{"formula": "clean (100)-oriented TiN surface", "case": "MoCl5 adsorbed on a full inhibitor layer of 2,2,6,6-tetramethyl-3,5-heptanedione (enol) (bound by Hthd → C11H19O2* + ½ H2; 1.7 per nm²), surface cell area 1.78 nm², p = 10 Pa", "xc": "transition-state theory on r2SCAN+rVV10", "remark": "not checked against measurements; with estimated vibrations", "log10 of the equilibrium fractional coverage by the intact molecule, ignoring reactions (400 °C)": 0.0}
{"formula": "fluorine-functionalized amorphous HfO2 at a coverage of 6.7 F/nm²", "case": "bis(ethylcyclopentadienyl)ruthenium adsorbed on a full inhibitor layer of aniline (bound by aniline → aniline*; 3.3 per nm²), less one molecule per cell,, surface cell area 1.19 nm², p = 10 Pa", "xc": "transition-state theory on optB88-vdW//r2SCAN+rVV10", "remark": "not checked against measurements; one patch of a glass that a learned potential made; the slab has a lower form; with estimated vibrations", "log10 of the equilibrium fractional coverage by the intact molecule, ignoring reactions (250 °C)": -2.0}
{"formula": "bare copper(111)", "case": "H2O adsorbed on a full inhibitor layer of 1,2,4-triazole (bound by triazole → C2H2N3* + ½ H2; 5.4 per nm²), surface cell area 1.48 nm², p = 10 Pa", "xc": "transition-state theory on rev-vdW-DF2//r2SCAN+rVV10", "remark": "r2SCAN+rVV10 missed its lab check on layers' densities and losses; includes a rearrangement of the surface", "log10 of the equilibrium fractional coverage by the intact molecule, ignoring reactions (250 °C)": -11.3}
{"formula": "bare tungsten(110)", "case": "(cyclopentadienyl)tris(dimethylamido)hafnium adsorbed on a full inhibitor layer of butanethiol (bound by BuSH → C4H9S* + ½ H2; 6.1 per nm²), less one molecule per cell,, surface cell area 1.48 nm², p = 10 Pa", "xc": "transition-state theory on rev-vdW-DF2//r2SCAN+rVV10", "remark": "not checked against measurements; the reference layer relaxed to a lower form; with estimated vibrations", "log10 of the equilibrium fractional coverage by the intact molecule, ignoring reactions (250 °C)": -10.8}
{"formula": "pristine cubic TaN(100), distorted", "case": "tetrakis(dimethylamido)hafnium adsorbed on a full inhibitor layer of bis(dimethylamino)dimethylsilane (bound by SiMe2(NMe2)2 → SiC4H12N* + C2H6N*; 1.3 per nm²), surface cell area 1.54 nm², p = 10 Pa", "xc": "transition-state theory on rev-vdW-DF2//r2SCAN+rVV10", "remark": "not checked against measurements; its electronic state is in doubt; the ideal slab's distortion is peculiar to this cell; with estimated vibrations", "log10 of the equilibrium fractional coverage by the intact molecule, ignoring reactions (250 °C)": -9.0}
{"formula": "(101) face of α-cristobalite (SiO2) bearing 4.9 NH2 groups per square nanometer", "case": "Mo(CO)6 adsorbed, surface cell area 1.63 nm², p = 10 Pa", "xc": "transition-state theory on ωB97M-V//r2SCAN+rVV10", "remark": "not checked against measurements; the slab has a lower form; the surface is metastable, as it has a lower form", "log10 of the equilibrium fractional coverage by the intact molecule, ignoring reactions (250 °C)": -8.4}
{"formula": "Cu2O(100) (5.6 bridging OH/nm², a model of copper's native oxide) after O-H* + WCl5 → O-WCl4* + HCl, with its product in place", "case": "H2 adsorbed, surface cell area 1.43 nm², p = 10 Pa", "xc": "transition-state theory on rev-vdW-DF2//r2SCAN+rVV10", "remark": "not checked against measurements", "log10 of the equilibrium fractional coverage by the intact molecule, ignoring reactions (250 °C)": -10.9}
{"formula": "model ruthenium native oxide, disordered RuO2 on Ru(0001), OH density 3.8 per nm²", "case": "bis(ethylcyclopentadienyl)ruthenium adsorbed on a full inhibitor layer of butanethiol (bound by BuSH + OH* → C4H9S* + H2O; 3.8 per nm²), surface cell area 1.57 nm², p = 10 Pa", "xc": "transition-state theory on rev-vdW-DF2//r2SCAN+rVV10", "remark": "not checked against measurements; its electronic state is in doubt; one patch of a glass that a learned potential made; with estimated vibrations", "log10 of the equilibrium fractional coverage by the intact molecule, ignoring reactions (250 °C)": -9.4}
{"formula": "bare ruthenium(0001)", "case": "tricarbonyl(trimethylenemethane)ruthenium adsorbed on a full inhibitor layer of phenylphosphonic acid (bound by PhPO3H2 → PC6H6O3* + ½ H2; 1.9 per nm²), surface cell area 1.57 nm², p = 10 Pa", "xc": "transition-state theory on optB88-vdW//r2SCAN+rVV10", "remark": "not checked against measurements; with estimated vibrations", "log10 of the equilibrium fractional coverage by the intact molecule, ignoring reactions (250 °C)": -7.2}
{"formula": "amorphous WO3 with 4.1 OH per nm² (a model of tungsten's native oxide)", "case": "tetrakis(dimethylamido)hafnium adsorbed on a full inhibitor layer of butylphosphonic acid (bound by BuPO3H2 + OH* → PC4H10O3* + H2O; 1.4 per nm²), 1.46 nm² cell, gas at 10 Pa", "xc": "transition-state theory on r2SCAN+rVV10", "remark": "not checked against measurements; one patch of a glass that a learned potential made; with estimated vibrations", "log10 of the equilibrium fractional coverage by the intact molecule, ignoring reactions (250 °C)": -7.1}
{"formula": "wurtzite CoO(0001) with 5.7 bridging OH per nm² (a model of cobalt's native oxide), carrying the product of Ru(EtCp)2 → C14H17Ru* + H* (by C-H scission, and then H2O leaves to the gas, taking the surface's OH with it)", "case": "H2 adsorbed, surface cell area 1.40 nm², p = 10 Pa", "xc": "transition-state theory on optB88-vdW//r2SCAN+rVV10", "remark": "not checked against measurements; the precursor's own reaction is doubtful; this method nearly closes the oxide's gap", "log10 of the equilibrium fractional coverage by the intact molecule, ignoring reactions (250 °C)": -7.1}
{"formula": "amorphous MoO3 with 4.1 OH per nm² (a model of molybdenum's native oxide), carrying the product of O-H* + Ru(acac)3 → O-Ru(acac)2* + Hacac", "case": "H2 adsorbed, surface cell area 1.46 nm², p = 10 Pa", "xc": "transition-state theory on HSE06-D3(BJ)//r2SCAN+rVV10", "remark": "not checked against measurements; one patch of a glass that a learned potential made; the precursor's own reaction is doubtful", "log10 of the equilibrium fractional coverage by the intact molecule, ignoring reactions (250 °C)": -7.1}